Computed values

Within r2SCAN, a neutral vacancy on the Zn sublattice (V_Zn) (site 6 of 7) in Zn7S6Te in #160 (42-atom cell) is found to have an average outward movement of the atoms coordinating the defect site of -0.084 Å and a displacement d_max of the most displaced host atom of 0.368 Å.
Within r2SCAN, a neutral Nb-on-Ta antisite in TaNb7 in I4/mmm (32-atom cell) is found to have an average outward movement of the atoms coordinating the defect site of -0.006 Å and a displacement d_max of the most displaced host atom of 0.022 Å.
Within r2SCAN, a neutral vacancy on the Pt sublattice (V_Pt) (4-fold site) in Ca2Pt3AlGe4 in #115 (30-atom cell) is found to have an average outward movement of the atoms coordinating the defect site of 0.013 Å and a displacement d_max of the most displaced host atom of 0.134 Å.
A neutral Ge-on-Ca antisite (8-fold site) in Ca4Ag3Ge in R-3m (32-atom cell) was studied in r2SCAN, where its average outward movement of the atoms coordinating the defect site equals -0.311 Å and its displacement d_max of the most displaced host atom equals 0.647 Å.
A neutral vacancy on the S sublattice (V_S) (site 1 of 5) in Cd8S7Se in #25 (32-atom cell) was studied in r2SCAN, where its average outward movement of the atoms coordinating the defect site equals -0.352 Å and its displacement d_max of the most displaced host atom equals 0.379 Å.
A neutral Zn-on-Sc antisite defect (Zn_Sc) in MgSc2Zn in #123 (32-atom cell) was studied in r2SCAN, where its average outward movement of the atoms coordinating the defect site equals -0.064 Å and its displacement d_max of the most displaced host atom equals 0.080 Å.
A neutral vacancy on the Mg sublattice (V_Mg) (site 2 of 3) in SrMg6In6 in #12 (26-atom cell) was studied in r2SCAN, where its average outward movement of the atoms coordinating the defect site equals -0.087 Å and its displacement d_max of the most displaced host atom equals 0.211 Å.
Within r2SCAN, a neutral Bi-on-In antisite in Bi3InS6 in Cmc21 (40-atom cell) is found to have an average outward movement of the atoms coordinating the defect site of 0.162 Å and a displacement d_max of the most displaced host atom of 0.483 Å.
A neutral vacancy on the Ti sublattice (V_Ti) in Hf2TiS2Se4 in #164 (36-atom cell) was studied in r2SCAN+D3(BJ), where its average outward movement of the atoms coordinating the defect site equals 0.056 Å and its displacement d_max of the most displaced host atom equals 0.132 Å.
A neutral Pt-on-Sc antisite defect (Pt_Sc) in ScPtZn in #63 (36-atom cell) was studied in r2SCAN, where its average outward movement of the atoms coordinating the defect site equals -0.027 Å and its displacement d_max of the most displaced host atom equals 0.135 Å.
A neutral vacancy on the S sublattice (V_S) (site 1 of 3) in Cd6S5Se in #5 (36-atom cell) was studied in r2SCAN, where its average outward movement of the atoms coordinating the defect site equals -0.280 Å and its displacement d_max of the most displaced host atom equals 0.611 Å.
A neutral Ga-on-Fe antisite defect (Ga_Fe) in Fe3GaSn2 in #191 (36-atom cell) was studied in r2SCAN, where its average outward movement of the atoms coordinating the defect site equals 0.053 Å and its displacement d_max of the most displaced host atom equals 0.106 Å.